DFT results

Within harmonic transition-state theory on rev-vdW-DF2, the reaction AlH(CH3)Cl* → Al(CH3)Cl* + H* on Al-terminated γ-TiAl(110) (remark: this method missed its lab check on barriers) is found to have a log₁₀ of the forward rate constant k_f (s⁻¹) at 200 °C of 13.0, a log₁₀ of the forward rate constant k_f (s⁻¹) at 300 °C of 13.1, a log₁₀ of the forward rate constant k_f (s⁻¹) at 400 °C of 13.1, a log10(k_rev/s⁻¹) at 300 °C, per site at unit coverages of 8.4 and a log10 of the reactive sticking probability at 300 °C of 0.0.
Within harmonic transition-state theory on rev-vdW-DF2, the reaction Ru(C2H5)Cp(CO)2* → RuCp(CO)2* + C2H5* on Ru(0001) precovered with 10.1 O per nm² (1.59 nm² cell) (remark: this method missed its lab check on clean surfaces' barriers; may be too fast, as any rise to the separated fragments isn't counted) is found to have a log₁₀ of the forward rate constant k_f (s⁻¹) at 200 °C of 5.6, a log₁₀ of the forward rate constant k_f (s⁻¹) at 300 °C of 7.1 and a log₁₀ of the forward rate constant k_f (s⁻¹) at 400 °C of 8.1.
the reaction RhCl(CO)* → Rh(CO)* + Cl* on Rh(111) was studied in harmonic transition-state theory on RPBE//rev-vdW-DF2, where its log₁₀ of the forward rate constant k_f (s⁻¹) at 200 °C equals 7.7, its log₁₀ of the forward rate constant k_f (s⁻¹) at 300 °C equals 8.6, its log₁₀ of the forward rate constant k_f (s⁻¹) at 400 °C equals 9.2 and its log10(k_rev/s⁻¹) at 300 °C, per site at unit coverages equals 11.8.
Within harmonic transition-state theory on rev-vdW-DF2, the reaction CoCp2* → Co(cyclo[CCHCHCHCH])(Cp)* + H* on Co(0001) (remark: this method missed its lab check on barriers; it probably has a faster way to split) is found to have a log₁₀ of the forward rate constant k_f (s⁻¹) at 200 °C of 11.1, a log₁₀ of the forward rate constant k_f (s⁻¹) at 300 °C of 11.3, a log₁₀ of the forward rate constant k_f (s⁻¹) at 400 °C of 11.5, a log10(k_rev/s⁻¹) at 300 °C, per site at unit coverages of -3.5 and a log10 of the reactive sticking probability at 300 °C of 0.0.
Within harmonic transition-state theory on optB88-vdW//rev-vdW-DF2, the decomposition of adsorbed Al(iPr-amd)I2 to adsorbed AlI2 and adsorbed N,N'-diisopropylacetamidinate on the CoAl(110) surface terminated by both aluminum and cobalt (iPr-amd: N,N'-diisopropylacetamidinate) (remark: the same calculation in rev-vdW-DF2 missed its lab check on barriers; an adsorbate has partly split; only an estimate, as no saddle converged; further bonds break past the saddle) is found to have a log₁₀ of the forward rate constant k_f (s⁻¹) at 200 °C of -26.0, a log₁₀ of the forward rate constant k_f (s⁻¹) at 300 °C of -19.5 and a log₁₀ of the forward rate constant k_f (s⁻¹) at 400 °C of -15.0.
Within harmonic transition-state theory on rev-vdW-DF2, the HCO* → CH* + O* step on the Si-terminated RhSi(011) slab (MnP prototype, axes b < a < c) (remark: this method missed its lab check on barriers) is found to have a log₁₀ of the forward rate constant k_f (s⁻¹) at 200 °C of 0.6, a log₁₀ of the forward rate constant k_f (s⁻¹) at 300 °C of 2.8, a log₁₀ of the forward rate constant k_f (s⁻¹) at 400 °C of 4.4 and a log10(k_rev/s⁻¹) at 300 °C, per site at unit coverages of 8.2.
the reaction ScHCl2* + H* → ScCl2* + H2* on Al/Sc-terminated Al3Sc(111) was studied in harmonic transition-state theory on r2SCAN+rVV10//rev-vdW-DF2 (remark: the same calculation in rev-vdW-DF2 missed its lab check on barriers; the saddle is only one stage's, and another may be higher; DFT didn't follow the whole path), where its log₁₀(k_1/s⁻¹), forward step, per site with θ = 1 for each adsorbed reactant, T = 200 °C equals 3.5, its log₁₀(k_1/s⁻¹), forward step, per site with θ = 1 for each adsorbed reactant, T = 300 °C equals 5.3, its log₁₀(k_1/s⁻¹), forward step, per site with θ = 1 for each adsorbed reactant, T = 400 °C equals 6.5 and its log10(k_rev/s⁻¹) at 300 °C, per site at unit coverages equals 9.8.
Within harmonic transition-state theory on r2SCAN+rVV10//rev-vdW-DF2, the surface reaction CNH_ads → NH_ads + C_ads over Mo(321) (remark: the same calculation in rev-vdW-DF2 missed its lab check on barriers) is found to have a log₁₀ of the forward rate constant k_f (s⁻¹) at 200 °C of 4.9, a log₁₀ of the forward rate constant k_f (s⁻¹) at 300 °C of 6.3, a log₁₀ of the forward rate constant k_f (s⁻¹) at 400 °C of 7.3 and a log10(k_rev/s⁻¹) at 300 °C, per site at unit coverages of -1.6.
Within harmonic transition-state theory on optB88-vdW//rev-vdW-DF2, Mo(NH)Br3*-to-Mo(HBr)NBr2* conversion on Mo/N-terminated beta-Mo2N(001) (remark: the same calculation in rev-vdW-DF2 missed its lab check on barriers; the program warned about an electronic state) is found to have a log₁₀ of the forward rate constant k_f (s⁻¹) at 200 °C of -12.9, a log₁₀ of the forward rate constant k_f (s⁻¹) at 300 °C of -8.1 and a log₁₀ of the forward rate constant k_f (s⁻¹) at 400 °C of -4.8.
Within harmonic transition-state theory on r2SCAN+rVV10//rev-vdW-DF2, the dissociation of TaCl5* into TaCl4* and Cl* on N-terminated ε-TaN(10-11) (remark: the same calculation in rev-vdW-DF2 missed its lab check on barriers; it probably has a faster way to split) is found to have a log₁₀ of the forward rate constant k_f (s⁻¹) at 200 °C of 11.4, a log₁₀ of the forward rate constant k_f (s⁻¹) at 300 °C of 11.4, a log₁₀ of the forward rate constant k_f (s⁻¹) at 400 °C of 11.5, a log10(k_rev/s⁻¹) at 300 °C, per site at unit coverages of -5.5 and a log10 of the reactive sticking probability at 300 °C of 0.0.
Within harmonic transition-state theory on optB88-vdW//rev-vdW-DF2, splitting of chemisorbed AlCl2F into adsorbed AlClF and a chlorine adatom on Al-terminated Al3Ti(110) (remark: the same calculation in rev-vdW-DF2 missed its lab check on barriers) is found to have a log₁₀ of the forward rate constant k_f (s⁻¹) at 200 °C of 9.5, a log₁₀ of the forward rate constant k_f (s⁻¹) at 300 °C of 10.1, a log₁₀ of the forward rate constant k_f (s⁻¹) at 400 °C of 10.5, a log10(k_rev/s⁻¹) at 300 °C, per site at unit coverages of 12.2 and a log10 of the reactive sticking probability at 300 °C of 0.0.
TiH(NH)(a) → TiH(a) + NH(a), TiN(100), N/Ti termination was studied in harmonic transition-state theory on r2SCAN+rVV10//rev-vdW-DF2 (remark: the same calculation in rev-vdW-DF2 missed its lab check on barriers), where its log₁₀ of the forward rate constant k_f (s⁻¹) at 200 °C equals -13.5, its log₁₀ of the forward rate constant k_f (s⁻¹) at 300 °C equals -8.9, its log₁₀ of the forward rate constant k_f (s⁻¹) at 400 °C equals -5.7 and its log10(k_rev/s⁻¹) at 300 °C, per site at unit coverages equals 10.9.
H2* → 2 H* on Ir(211) was studied in harmonic transition-state theory on r2SCAN+rVV10//rev-vdW-DF2 (remark: the same calculation in rev-vdW-DF2 missed its lab check on barriers; it probably has a faster way to split; the saddle is mainly another motion than the bond's breaking), where its log₁₀ of the forward rate constant k_f (s⁻¹) at 200 °C equals 11.0, its log₁₀ of the forward rate constant k_f (s⁻¹) at 300 °C equals 11.0, its log₁₀ of the forward rate constant k_f (s⁻¹) at 400 °C equals 11.0, its log10(k_rev/s⁻¹) at 300 °C, per site at unit coverages equals -1.4 and its log10 of the reactive sticking probability at 300 °C equals -0.6.
Within harmonic transition-state theory on RPBE//rev-vdW-DF2, dissociation of adsorbed cyclo[C(CCH)CCHCHCH] into cyclo[C(CC)CCHCHCH]* and H* on Al/Ni-terminated NiAl(110) is found to have a log₁₀ of the forward rate constant k_f (s⁻¹) at 200 °C of 2.5, a log₁₀ of the forward rate constant k_f (s⁻¹) at 300 °C of 4.3, a log₁₀ of the forward rate constant k_f (s⁻¹) at 400 °C of 5.7 and a log10(k_rev/s⁻¹) at 300 °C, per site at unit coverages of 6.2.
the surface reaction PH_ads → H_ads + P_ads on the Si termination of PtSi(011) (cell parameters b < a < c) was studied in harmonic transition-state theory on rev-vdW-DF2 (remark: this method missed its lab check on barriers), where its log₁₀ of the forward rate constant k_f (s⁻¹) at 200 °C equals 7.4, its log₁₀ of the forward rate constant k_f (s⁻¹) at 300 °C equals 8.3, its log₁₀ of the forward rate constant k_f (s⁻¹) at 400 °C equals 9.0 and its log10(k_rev/s⁻¹) at 300 °C, per site at unit coverages equals 6.2.
the reaction Al(EtCp)I* → AlI* + (EtCp)* on Al/Ir-terminated IrAl(110) was studied in harmonic transition-state theory on RPBE//rev-vdW-DF2, where its log₁₀ of the forward rate constant k_f (s⁻¹) at 200 °C equals 12.1, its log₁₀ of the forward rate constant k_f (s⁻¹) at 300 °C equals 12.3, its log₁₀ of the forward rate constant k_f (s⁻¹) at 400 °C equals 12.5 and its log10(k_rev/s⁻¹) at 300 °C, per site at unit coverages equals 9.5.
the TiSi(210) surface reaction SiHBr* → SiBr* + H* (Si-terminated slab, cell edges b < c < a) was studied in harmonic transition-state theory on rev-vdW-DF2 (remark: this method missed its lab check on barriers), where its log₁₀ of the forward rate constant k_f (s⁻¹) at 200 °C equals 8.9, its log₁₀ of the forward rate constant k_f (s⁻¹) at 300 °C equals 9.7, its log₁₀ of the forward rate constant k_f (s⁻¹) at 400 °C equals 10.3 and its log10(k_rev/s⁻¹) at 300 °C, per site at unit coverages equals 11.4.
the elementary step COH* → CO* + H* at the Al/Rh-terminated (110) surface of RhAl was studied in harmonic transition-state theory on rev-vdW-DF2 (remark: this method missed its lab check on barriers), where its log₁₀ of the forward rate constant k_f (s⁻¹) at 200 °C equals 6.2, its log₁₀ of the forward rate constant k_f (s⁻¹) at 300 °C equals 7.4, its log₁₀ of the forward rate constant k_f (s⁻¹) at 400 °C equals 8.3 and its log10(k_rev/s⁻¹) at 300 °C, per site at unit coverages equals -7.4.
SiH3SiH2(ads) → SiH3(ads) + SiH2(ads) on Ni(111) was studied in harmonic transition-state theory on r2SCAN+rVV10//rev-vdW-DF2 (remark: the same calculation in rev-vdW-DF2 missed its lab check on barriers; the path may rise further; a lower path, on which other bonds change too, may exist; only an estimate, as no saddle converged; further bonds break past the saddle), where its log₁₀ of the forward rate constant k_f (s⁻¹) at 200 °C equals 6.9, its log₁₀ of the forward rate constant k_f (s⁻¹) at 300 °C equals 7.8, its log₁₀ of the forward rate constant k_f (s⁻¹) at 400 °C equals 8.4 and its log10(k_rev/s⁻¹) at 300 °C, per site at unit coverages equals -3.3.
the reaction Al(Me-amd)I2* → Al(Me-amd)I* + I* on Al-terminated θ-CuAl2(001) (Me-amd: N,N'-dimethylacetamidinate) was studied in harmonic transition-state theory on RPBE//rev-vdW-DF2, where its log₁₀ of the forward rate constant k_f (s⁻¹) at 200 °C equals 12.1, its log₁₀ of the forward rate constant k_f (s⁻¹) at 300 °C equals 12.1, its log₁₀ of the forward rate constant k_f (s⁻¹) at 400 °C equals 12.2, its log10(k_rev/s⁻¹) at 300 °C, per site at unit coverages equals 8.4 and its log10 of the reactive sticking probability at 300 °C equals -9.6.
the surface reaction CH2CHCH_ads → C2H2_ads + CH2_ads on NiSi2(111), Si termination was studied in harmonic transition-state theory on rev-vdW-DF2 (remark: this method missed its lab check on barriers), where its log₁₀ of the forward rate constant k_f (s⁻¹) at 200 °C equals -7.1, its log₁₀ of the forward rate constant k_f (s⁻¹) at 300 °C equals -3.6, its log₁₀ of the forward rate constant k_f (s⁻¹) at 400 °C equals -1.1 and its log10(k_rev/s⁻¹) at 300 °C, per site at unit coverages equals 4.6.
Within harmonic transition-state theory on r2SCAN+rVV10//rev-vdW-DF2, SiCl2I2_ads → SiCl2I_ads + I_ads on silicon-terminated CoSi2(111) (remark: the same calculation in rev-vdW-DF2 missed its lab check on barriers) is found to have a log₁₀ of the forward rate constant k_f (s⁻¹) at 200 °C of 9.3, a log₁₀ of the forward rate constant k_f (s⁻¹) at 300 °C of 10.0, a log₁₀ of the forward rate constant k_f (s⁻¹) at 400 °C of 10.4, a log10(k_rev/s⁻¹) at 300 °C, per site at unit coverages of -4.2 and a log10 of the reactive sticking probability at 300 °C of -2.6.
Within harmonic transition-state theory on rev-vdW-DF2, the reaction cyclo[C(CH2CH3)(SiCl)CHCHCHCH]* → cyclo[C(CH2CH3)(Si)CHCHCHCH]* + Cl* on Ni-terminated δ-Ni2Si(100) (axes b < a < c) (remark: this method missed its lab check on barriers) is found to have a log₁₀ of the forward rate constant k_f (s⁻¹) at 200 °C of 8.8, a log₁₀ of the forward rate constant k_f (s⁻¹) at 300 °C of 9.6, a log₁₀ of the forward rate constant k_f (s⁻¹) at 400 °C of 10.0 and a log10(k_rev/s⁻¹) at 300 °C, per site at unit coverages of 5.0.
BH2OCH(CH2N(CH3)2)(CH3)* → dmap* + BH2* on Cu(111) (dmap: 1-dimethylamino-2-propoxide) was studied in harmonic transition-state theory on RPBE//rev-vdW-DF2 (remark: the reactant is unbound in this method, so this means little), where its log₁₀ of the forward rate constant k_f (s⁻¹) at 200 °C equals -1.2, its log₁₀ of the forward rate constant k_f (s⁻¹) at 300 °C equals 1.3 and its log₁₀ of the forward rate constant k_f (s⁻¹) at 400 °C equals 3.0.
Within harmonic transition-state theory on rev-vdW-DF2, the reaction Si3H8* → SiH3SiH2* + SiH3* on Si-terminated ZrSi2(021) (axes c < a < b) (remark: this method missed its lab check on barriers; a pose with a barely broken bond is lower; the saddle is mainly another motion than the bond's breaking) is found to have a log₁₀ of the forward rate constant k_f (s⁻¹) at 200 °C of 11.3, a log₁₀ of the forward rate constant k_f (s⁻¹) at 300 °C of 11.4 and a log₁₀ of the forward rate constant k_f (s⁻¹) at 400 °C of 11.5.
Within harmonic transition-state theory on RPBE//rev-vdW-DF2, the reaction C2H2* → 2 CH* on Si-terminated TaSi2(10-12) is found to have a log₁₀ of the forward rate constant k_f (s⁻¹) at 200 °C of 4.5, a log₁₀ of the forward rate constant k_f (s⁻¹) at 300 °C of 6.0, a log₁₀ of the forward rate constant k_f (s⁻¹) at 400 °C of 7.1, a log10(k_rev/s⁻¹) at 300 °C, per site at unit coverages of 2.7 and a log10 of the reactive sticking probability at 300 °C of 0.0.
Within harmonic transition-state theory on r2SCAN+rVV10//rev-vdW-DF2, Cl* + H2O* → OH* + HCl* on Si-terminated tetragonal WSi2(112) (remark: the same calculation in rev-vdW-DF2 missed its lab check on barriers; a lower minimum lies just before the saddle) is found to have a log₁₀(k_1/s⁻¹), forward step, per site with θ = 1 for each adsorbed reactant, T = 200 °C of 9.5, a log₁₀(k_1/s⁻¹), forward step, per site with θ = 1 for each adsorbed reactant, T = 300 °C of 9.8 and a log₁₀(k_1/s⁻¹), forward step, per site with θ = 1 for each adsorbed reactant, T = 400 °C of 10.1.
the surface reaction Mo(PF3)3_ads → Mo(PF3)2_ads + PF3_ads on Mo3Si(110), Si termination was studied in harmonic transition-state theory on r2SCAN+rVV10//rev-vdW-DF2 (remark: the same calculation in rev-vdW-DF2 missed its lab check on barriers), where its log₁₀ of the forward rate constant k_f (s⁻¹) at 200 °C equals -1.6, its log₁₀ of the forward rate constant k_f (s⁻¹) at 300 °C equals 1.1, its log₁₀ of the forward rate constant k_f (s⁻¹) at 400 °C equals 3.1 and its log10(k_rev/s⁻¹) at 300 °C, per site at unit coverages equals 2.6.
Al–N(CH3)2 bond cleavage in Al(N(CH3)2)2Br* giving Al(N(CH3)2)Br* + N(CH3)2* on the Al termination of Al3Ta(110) was studied in harmonic transition-state theory on optB88-vdW//rev-vdW-DF2 (remark: the same calculation in rev-vdW-DF2 missed its lab check on barriers), where its log₁₀ of the forward rate constant k_f (s⁻¹) at 200 °C equals 2.9, its log₁₀ of the forward rate constant k_f (s⁻¹) at 300 °C equals 4.7, its log₁₀ of the forward rate constant k_f (s⁻¹) at 400 °C equals 6.0, its log10(k_rev/s⁻¹) at 300 °C, per site at unit coverages equals 7.2 and its log10 of the reactive sticking probability at 300 °C equals 0.0.
Ru(C2H5)Cl(CO)3_ads → Ru(C2H4)Cl(CO)3_ads + H_ads on aluminum-terminated RuAl(100) was studied in harmonic transition-state theory on rev-vdW-DF2 (remark: this method missed its lab check on barriers), where its log₁₀ of the forward rate constant k_f (s⁻¹) at 200 °C equals -2.7, its log₁₀ of the forward rate constant k_f (s⁻¹) at 300 °C equals 0.0, its log₁₀ of the forward rate constant k_f (s⁻¹) at 400 °C equals 1.8 and its log10(k_rev/s⁻¹) at 300 °C, per site at unit coverages equals 3.3.
Within harmonic transition-state theory on rev-vdW-DF2, SiHN(C(CH3)(NCH3))(CH3)* + H* formation from SiH2N(C(CH3)(NCH3))(CH3)* on (110)-oriented, Ru/Si-terminated RuSi in its CsCl-type phase (remark: this method missed its lab check on barriers) is found to have a log₁₀ of the forward rate constant k_f (s⁻¹) at 200 °C of 9.3, a log₁₀ of the forward rate constant k_f (s⁻¹) at 300 °C of 10.1, a log₁₀ of the forward rate constant k_f (s⁻¹) at 400 °C of 10.6 and a log10(k_rev/s⁻¹) at 300 °C, per site at unit coverages of 11.0.
Within harmonic transition-state theory on r2SCAN+rVV10//rev-vdW-DF2, SiClN(CH3)2(a) → N(CH3)2(a) + SiCl(a), CoSi(100), Co/Si termination (remark: the same calculation in rev-vdW-DF2 missed its lab check on barriers; the slab's lower magnetic state isn't used) is found to have a log₁₀ of the forward rate constant k_f (s⁻¹) at 200 °C of 0.2, a log₁₀ of the forward rate constant k_f (s⁻¹) at 300 °C of 2.5, a log₁₀ of the forward rate constant k_f (s⁻¹) at 400 °C of 4.2 and a log10(k_rev/s⁻¹) at 300 °C, per site at unit coverages of 4.8.